Calculated properties

one Rh atom on free-standing 1L 1H-MoS2 with a 21.8°-misoriented 5-7 tilt boundary with Mo-Mo bonds, at the saddle point for penetration through the sheet by r²SCAN+rVV10 (remark: the spin state depends on the k-mesh) => Hirshfeld moment of Rh 0.15 μB, net spin moment 3 μB